orthorhombic MnSrCs$_{4}$Te$_{4}$ (space group I222, #23) / GGA-PBE / E$_{form}$: -1.0 eV/atom
tetragonal MnPuH$_{8}$ (space group P4/nnc, #126) / r²SCAN / E$_{form}$: -0.2 eV/atom
hexagonal Co$_{6}$LiP$_{4}$ (space group P$\bar{6}$m2, #187) / r²SCAN / E$_{form}$: -0.6 eV/atom
hexagonal Mg$_{3}$PN (space group P6$_{3}$/mmc, #194) / r2SCAN+rVV10 / E$_{form}$: -0.8 eV/atom